Simulation summary

β-Ga2O3 film (C2/m phase, (-201) orientation, free-standing, 6 cation layers), Miller indices referred to a 12.2 × 3.0 × 5.8 Å cell, 2×1 surface cell, 6 H2O adsorbed per 45 Å² cell on each surface
functional: one-shot HSE06 on r²SCAN+rVV10 orbitals and geometries
remark: not checked against measurements
energy relative to the bulk β (C2/m) phase and free H2O at 0 K: -235.0 meV per cation